Computed values

We ran LDA on hexagonal RbC$_8$ (10-10) (space group P6/mmm, #191) (d$_{slab}$ = 8.6 Å) and found that its electronic density of states near the Fermi level (within about 0.2 eV) is 0.578 states/eV per atom. We ran GGA-PBE on orthorhombic Pt$_5$Al$_3$ (space group Pbam, #55) and found that its electronic density of states near the Fermi level (within about 0.4 eV) is 0.276 states/eV per atom. When orthorhombic HfW (1 0 0) (space group Cmmm, #65) (d$_{slab}$ = 11.7 Å) is calculated with LDA, the computed band gap is 0.00 eV. When trigonal Cd$_2$PbHg$_3$S$_3$Se$_3$ (space group P31m, #157) is calculated with HSE06 (remark: doubtful: it includes the strain energy of another functional's geometry), the excess enthalpy over a mechanical mixture of P3m1 CdHgSSe and P3m1 PbHgSSe is -11.40 meV/atom. We ran r²SCAN+rVV10 on a neutral O vacancy (site 2 of 5) in Ba4Zr3SnO12 (space group P4/mmm) (40-atom cell, from the pure elements) (remark: doubtful: it includes the strain energy of another functional's geometry) and found that its E$_f$ is 7.13 eV. When the (001) surface of AgAl5 (space group P2/m) (6.9 Å film) is calculated with r²SCAN, the vacuum work function is 4.10 eV. When $\mathrm{O_{F}}$ in fluorite CaF$_2$ (1/16 substitution) is calculated with GGA-PBEsol, the total spin moment per cell is 1 μ_B. When Cd2Hg2MgZn3Se8 (space group Cm) is calculated with GGA-PBE, the D$_{calc}$ is 5.653 g/cc, the mean nearest-neighbour (NN) spacing is 2.548 angstrom, the lattice constant a is 12.07 angstrom, the b is 8.482 angstrom, the unit-cell parameter c is 8.480 angstrom and the lattice angle β of the conventional cell is 90.00 deg. We ran HSE06 on a film with its surfaces parallel to the (010) planes of HfVO$_4$ (film thickness ca. 13 Å, Miller indices {110} in the underlying tetragonal lattice, Se substitution at the outermost O positions) (remark: doubtful: this k-mesh is coarse for a metal) and found that its vacuum work function is 5.76 eV. We ran PBE+D3 on trigonal AgCuCl$_2$ (space group P3m1, #156) (remark: doubtful: it includes the strain energy of another functional's geometry) and found that its formation energy from the elements is -0.44 eV atom⁻¹. When $\mathrm{Al_{Hg}}$ in tetragonal ordered Cd$_{0.5}$Hg$_{0.5}$Te (space group P-4m2, #115) (Al doping level: 25%) is calculated with GGA-PBE, the computed HOMO-LUMO gap is 0.000 eV. We ran GGA-PBEsol on orthorhombic CdCuGeO$_4$ (space group Pmc2$_1$, #26) and found that its average volume per atom is 11.0 A^3/atom. When $\mathrm{W_{S}}^{0}$ (next to 1 Mo and 2 W) in orthorhombic W$_3$MoS$_4$Se$_4$ (space group Pmm2, #25) (24-atom host supercell, chemical potentials taken from the elemental phases) is calculated with rev-vdW-DF2, the E$_f$ is 6.33 eV. We ran optB88-vdW on monoclinic MoCr$_3$O$_8$ (space group Pm, #6) and found that its electronic density of states near the Fermi level (within about 0.4 eV) is 0.366 states/eV per atom, its spin polarization near the Fermi level is 65.87 % and its largest atomic spin magnetic moment is 2.434 μ_B. When the Te_Bi⁰ defect in BiGeSbTe4 (space group R3m) (28-atom cell) is calculated with LDA, the computed HOMO-LUMO gap is 0.000 eV. When tetragonal LiMnNbO$_4$ (space group P4$_3$22, #95) is calculated with GGA-PBE, the formation energy from the elements is -2.24 eV atom⁻¹.